First-principles data

Task: estimate the r²SCAN result for an O atom (bonded to 2 In and 1 Zn; to 1 In and 2 Zn without the defect; 2.58 Å from the defect) at an O vacancy holding two H (charge 0; as two H on metals; the missing O was bonded to 2 Ga and 1 Zn; nearest metals Zn at 1.7 Å, Ga at 2.0 Å, Ga at 2.7 Å, Zn at 2.8 Å and Zn at 3.5 Å) in low-density amorphous InGaZnO₄ (5.24 g/cm³) (remark: not checked against measurements; a learned potential made the glass; includes a lasting rearrangement of the glass; with the core hole its sign may differ).
Answer: initial-state O 1s binding-energy shift (relative to its element's mean in the defect-free film) -0.32 eV and initial-state O 1s binding-energy shift (relative to the same atom without the defect) -0.28 eV